GGA-PBEsol run on monoclinic ordered Mg0.25Cd0.75S0.5Se0.5 (space group No. 6) (remark: doubtful) finished: static dielectric constant κ = 9.4
GGA-PBEsol run on monoclinic CdNaClBr2 (space group No. 11) finished: static dielectric constant κ = 7.6
r²SCAN run on tetragonal SnSrK2S4 (space group No. 121), -4.5% biaxial strain parallel to (001), zero out-of-plane strain finished: static dielectric constant κ = 8.7
GGA-PBEsol run on scheelite-type WBaO4 finished: static dielectric constant κ = 9.4 [experiment: static permittivity = 8.2 (ceramic, microwave frequency, sintered)]
r²SCAN run on rhombohedral AlAuS2 (space group No. 166) finished: static dielectric constant κ = 9.7
r²SCAN run on trigonal Zn3Be3S5Se (space group No. 156), -1% isotropic strain within the (0001) plane finished: static dielectric constant κ = 8.0
GGA-PBEsol run on tetragonal CdZn2BeSe4 (space group No. 111) finished: static dielectric constant κ = 10.1
GGA-PBEsol run on cubic PbZr3O8 (space group No. 215) finished: static dielectric constant κ = 34.9
GGA-PBEsol run on cubic LiNa2Sb (space group No. 216) (remark: doubtful) finished: static dielectric constant κ = 19.4
r²SCAN run on Zn4SSe3 (space group I-42m) finished: static dielectric constant κ = 9.3
GGA-PBEsol run on rhombohedral ordered Mg0.4Cd0.2Zn0.4Se (space group No. 160), +1.5% isotropic strain within the (0001) plane (remark: doubtful) finished: static dielectric constant κ = 9.6
r²SCAN run on rhombohedral GaYCO (space group No. 166), under uniaxial strain of -4.5% in the [1-100] direction finished: static dielectric constant κ = 18.9
r²SCAN run on hexagonal BaHSI (space group No. 186) finished: static dielectric constant κ = 6.5
GGA-PBEsol run on rhombohedral Ge3Si4C7 (space group No. 160) finished: static dielectric constant κ = 10.8
GGA-PBEsol run on orthorhombic Ga6PAs5 (space group No. 21) (remark: doubtful) finished: static dielectric constant κ = 15.4
GGA-PBEsol run on rhombohedral ordered Mg0.8Zn0.2S0.6Se0.4 (space group No. 160) finished: static dielectric constant κ = 7.5